Computed values

r2SCAN run on As2 Cd3 Cs1 P1 Zn1 (Fmmm) finished: density = 5.646 g/cm³, mean distance to the nearest neighbour = 2.772 Å, lattice constant a = 8.753 Å, lattice constant b = 8.938 Å, lattice constant c = 21.54 Å, mean distance from Zn to its 4 nearest neighbours = 2.655 Å
LDA run on Bi1 Rb3, film with its surfaces parallel to the (110) planes, ≈10-Å-thick layer (remark: doubtful) finished: work function = 2.9 eV